According to HSE06, the Be_C-Vac_C complex in diamond (C) (spin magnetic moments of 2 and 1 μB in charge states -2 and -3, respectively) (remark: an unsure charge correction) has a generalized coordinate change ΔQ, charge states -2/-3 of 0.60 amu^½ Å and a largest shift in atomic position between the relaxed -2 and -3 charge states of 0.16 Å.
At the rev-vdW-DF2 level, the band of the bend of SiH bonded to four Si (mixed with the bend of GeH bonded to three Si; 2 modes per cell) at the reacting site before the step H* + H* → H2(g) (at an adatom and the nearest rest atom (Si-H and Ge-H)) on otherwise clean Si(111)-2×2 with adatoms (1.5 nm² cell) shows an intensity-weighted ⟨ν̃_harm⟩ of 540 cm-1.
According to rev-vdW-DF2, NH3* dissociating to NH2* + H* on Al/Cu-terminated η2-CuAl(001) (b < c < a) has a d_TS(N-H), breaking bond of 1.57 Å, a magnitude of the imaginary vibrational wavenumber at the saddle point, slab kept rigid of 1121 cm-1, a Bader charge on the adsorbate in the transition state (net) of -0.91 e and a ΔE_ZPE‡ for the forward reaction of -0.23 eV.
At the ωB97M-V//ωB97X-D3(BJ) level, the gas-phase ion-pair formation e⁻ + Y(NCO)3 → Y(NCO)2⁺ + NCO⁻ + e⁻ (remark: not checked against measurements) shows a thermodynamic energy threshold E_thr at 0 K of 8.16 eV.
At the ωB97M-V/SMD//B3LYP-D4 level, the wet-etch step in which HCl in water breaks the Sc-O bond of the Sc2O3 cluster model Sc(OH)2(H2O)-OSc(OH)2(H2O) (reactants plus 3 explicit H2O, preformed etchant complex conc. 1 M, incoming group attaches to the metal first) (remark: this method missed its lab check; includes the metal's uptake of water; the metal may hold too few waters; forms with a further bridge, which can be much lower, were left out) shows an electronic energy of TS1 (Sc–Cl bond formation) relative to the isolated reactants of -184.9 kJ mol⁻¹ and an electronic energy of the second saddle point (Sc-O breaking) relative to the separated-reactant asymptote of -165.9 kJ mol⁻¹.
According to RPBE//r2SCAN+rVV10, the ligand transfer F* + SiCl4 → Cl* + SiFCl3, which hands Cl to a top Li atom (originally bonded to 5 F) on LiF (100) (periodic surface cell, 1.18 nm² in area) (remark: not checked against measurements) has a pre-reaction adsorption energy, negative for a bound state of 0.27 eV, a net reaction energy including product desorption, relative to the separated reactants of -0.02 eV, a final-state energy before desorption, relative to the separated reactants of 0.16 eV and an E_des of the gaseous product of -0.18 eV.
According to DD-PBE0 on HSE06 geometries, Mn on Ga's site next to Sc on Ga's site in wurtzite GaN (P63mc) (charge 0, spin 2, about Cs symmetry, nucleus: N with 3 Ga at 1.95 Å and 1 Mn at 2.04 Å, 2.04 Å from the atom with the most spin) has a ¹⁴N Fermi contact hyperfine constant of 4.07 MHz, an axial part b of the ¹⁴N hyperfine interaction (A∥ = a_iso + 2b) of 0.74 MHz, a ¹⁴N NQCC of -1.28 MHz and a Voronoi spin population of the atom of 0.077 electrons.
According to ωB97M-V/SMD//B3LYP-D4, the rupture of the Si–N bond of Si(NHSiH3)(NH2)2-NH2 (a molecular model of silicon nitride) by the HF2⁻ anion together with the NH4⁺ cation in water (associative reaction path, 1 M etchant as a preformed complex, 3 added explicit waters) (remark: this method missed its lab check) has a relative Gibbs energy of the pre-reactive complex (25 °C, separated reactants as zero) of 6.2 kJ mol⁻¹, a Gibbs free energy of the first transition state (Si-F bond formation) relative to the separated reactants at 25 °C of 19.2 kJ mol⁻¹, a Gibbs free energy of the intermediate (adduct) relative to the separated reactants at 25 °C of -34.7 kJ mol⁻¹, a ΔG‡(TS2) with respect to the separated reactants for Si–N bond scission at 25 °C of -9.5 kJ mol⁻¹ and a relative Gibbs energy of the post-reaction complex (25 °C, separated reactants as zero) of -62.6 kJ mol⁻¹.
According to CCSD(T)//ωB97X-D3(BJ), the gas-phase dissociative electron attachment e⁻ + InCl(OtBu) → In(OtBu) + Cl⁻ (remark: not checked against measurements) has a thermodynamic energy threshold E_thr at 0 K of -1.56 eV.
At the r2SCAN+rVV10 level, a W vacancy near the interface of amorphous HfO2 on monolayer WSe2 (3.2 Å into monolayer WSe2 from interface 1, site bonded to 6 Se) (remark: one site in one model; one charge is only metastable; the defect moves or rebonds away from this site; not converged with the cell's size; the same calculation in HSE06 missed its lab check) shows an energy separation from the monolayer WSe2 VBM up to the (+3/+2) transition level of -0.31 eV.
At the r2SCAN level, an ordered substitutional alloy with Be occupying 1/8 of the Al sites in AlN (P63mc) (wurtzite-type, uncharged Al7BeN8 cell in space group P3m1, [0001] tensile loading with all other stresses relaxed to zero) (remark: the cell distorts with no load, and only one orientation of that was followed) shows an Al-N bond length (most elongated bond of this type) under a tensile strain of 0% of 1.885 Å, an Al-N bond length (most elongated bond of this type) under a tensile strain of 1% of 1.893 Å, an Al-N bond length (most elongated bond of this type) under a tensile strain of 2.5% of 1.906 Å, an Al-N bond length (most elongated bond of this type) under a tensile strain of 5% of 1.934 Å, an Al-N bond length (most elongated bond of this type) under a tensile strain of 7.5% of 1.970 Å and an Al-N bond length (most elongated bond of this type) under a tensile strain of 10% of 2.013 Å.
At the DD-RSH-CAM level, Ta_Cd in ordered Mg0.75Cd0.25Te (P-43m) (chemically ordered alloy) (remark: a charge may not be stable) shows an upper limit of the stable charge-state range of 3 e.
At the r2SCAN+rVV10 level, initially bare Au(100), after adsorbing 23.8 H per nm² (1.34 nm² cell) (remark: a rebuilt layer, which a real surface needn't reach; from a provisional projection) shows a mean H-Au ICOHP for added hydrogen bonded to 2 Au of -2.08 eV and an avg. H-Au bond order from ICOBI, added H on 2 Au of 0.27.
At the r2SCAN level, a Ga atom (bonded to 4 O; 3.60 Å from the defect) at an O vacancy (charge 0; the missing O was bonded to 3 Ga; nearest metals Ga at 1.4 Å, Ga at 1.6 Å, Ga at 2.3 Å, Ga at 3.1 Å and Ga at 3.6 Å) in amorphous Ga2O3 (remark: not checked against measurements; a learned potential made the glass; with the core hole its sign may differ) shows an initial-state Ga 1s binding energy relative to the average for gallium in the defect-free film of 0.15 eV and a ΔE_B(Ga 1s, initial state) with respect to the same site in the defect-free cell of 0.00 eV.
According to rev-vdW-DF2, the hydrogen adatom on the (211) face of iridium with a pre-existing C5H5 adlayer of 1.6 rings per nm² (slab area 1.82 × 10⁻¹⁴ cm² per cell) (remark: this method missed its lab check on clean surfaces) has a ΔE_f (vs. H2(g)) of -0.76 eV.
At the rev-vdW-DF2 on r2SCAN+rVV10 geometries level, the reaction Si-H + NH3 → Si-NH2 + H2 of one molecule with one Si-H bond in silicon (amorphous, hydrogenated, 10 at.% H, cell formula H12Si108) (at one representative 1.5 Å bond, attacked Si with bond lengths Si–H 1.50 Å and Si–Si 2.30, 2.32 and 2.32 Å, leaving H bonded to 1 Si) (remark: barely checked against measurements; a learned potential made the glass; some cells of the glass have a lower form; probably about 0.2 eV too low, to judge by coupled cluster on molecules; the highest of 2 saddles) shows a transition state energy E_TS (referenced to the free gas and pristine glass) of 0.97 eV.
According to dielectric-dependent r2SCAN hybrid on r2SCAN geometries, substitutional Ni on the Si site at the Si-core vacancy-type Frank partial in SiC (P63mc) (polytype 4H, Burgers vector b = 1/4[0001], line sense ⟨11-20⟩, fault lying in (0001), best core structure located, defects 12.3 Å apart along the core) (remark: the same calculation in r2SCAN missed its lab check in Si; the clean core has a lower form, which was corrected for) has a defect–dislocation interaction energy at defect charge q = -1, with attraction counted as positive of 2.26 eV.
According to binary-encounter-Bethe (BEB) theory on G0W0 levels//ωB97X-D3(BJ), gaseous Mo(O)Et (name: ethyloxomolybdenum) (remark: not checked against measurements) has a σ_max (total electron-impact ionization) of 13.5 Å² and an electron energy E_max at peak ionization cross section of 74 eV.
At the PBEsol on HSE06 geometries level, the Cl_O-Hf_Al complex in α-Al2O3 (R-3c) (charge +1, spin 1/2, about C1 symmetry, nucleus: O with 3 Al at 1.81 to 1.96 Å and 1 Hf at 2.01 Å, 2.01 Å from the atom with the most spin) shows a ¹⁷O A_iso of 2.76 MHz, a ¹⁷O anisotropic hfi parameter (A∥ − a)/2 of -6.37 MHz, a ¹⁷O quadrupolar coupling constant C_Q of 2.01 MHz and a Voronoi spin population of the atom of 0.066 electrons.
At the rev-vdW-DF2 level, an ordered monolayer of the thiol C4H10S (R-SH → RS* + H*, R = butyl, H* on a surface anion) on bare tetragonal SrTiO3(001), SrO-ended (surface density 3.3 molecules per nm², 1 in each cell) (remark: this kind of calculation missed its lab check) shows a d_SAM (top uncoated-surface atom to top adsorbate atom, excl. H) of 4.8 Å.
According to r2SCAN+rVV10, one He atom in amorphous Sc2O3 (at one cell's bottleneck, in a ring of 3 Sc and 3 O atoms, centred 1.82 Å from the nearest atom of the undisturbed glass, closest contact He to O 2.01 Å, at the transition state) (remark: a learned potential made the glass) has a highest harmonic eigenfrequency of the guest with the glass immobilised of 770 cm-1 and a 2nd highest harmonic frequency of the guest (host atoms fixed) of 650 cm-1.
At the r2SCAN level, an O atom (bonded to 1 In, 2 Ga and 1 Zn at 1.88 to 2.30 Å) in amorphous phase of In-Ga-Zn-O with 1:2:1 cation stoichiometry (melt-quench model no. 6, without defects) (remark: such values missed their lab check; a learned potential made the glass) shows a ¹⁷O quadrupolar coupling constant C_Q of -3.17 MHz and an electric field gradient asymmetry parameter of 0.29.
At the HSE06 level, an O vacancy with 2 N in place of 2 O beside it near the interface of orthorhombic Hf0.5Zr0.5O2(100) on amorphous Al2O3 (at a depth of 0.0 Å in amorphous Al2O3 from interface 1) (remark: one site in one model; involves a charge at which two N have bonded as N2 or its anion) shows a total spin moment in charge state +5 of 1 μB and a peak single-atom spin from Hirshfeld population analysis, on N, in the +5 charge state of 0.46 μB.
At the HSE06 ΔSCF on r2SCAN+rVV10 geometries level, a surface Ti atom (bonded to 5 O, and to O of the adsorbate; 1.5 Å below the adsorbate-free surface's top heavy atom) beside the adsorbed product of the step O-Ti(OMe)3* + H2O → O-Ti(OH)(OMe)2* + MeOH (earlier: Ti(OMe)4 monomer binds at O-H and loses OMe as MeOH) on hydroxylated anatase TiO2(001) surface (4.7 terminal OH/nm²) (adsorbed at a surface density of 0.78 × 10¹⁴ per cm²) (remark: its lab check passed, but had no case like this; the real surface's full reconstruction is left out; the product may have lower forms; less sure for a transition metal in a compound) shows an E_B(Ti 2p3/2) − E_B(substrate Ti 2p3/2) of -0.08 eV.